Simulation summary

| crystal | space group | theory | m$_{net}$ per magnetic atom (spins free to rotate) [μ_B] |
|---|---|---|---|
| Mg$_2$Fe$_2$SnRu$_2$O$_{12}$ | C2/m, no. 12 | DFT (r2SCAN) | 0.00 |
| Cu3InO6 | Cmmm | r²SCAN+U | 0.00 |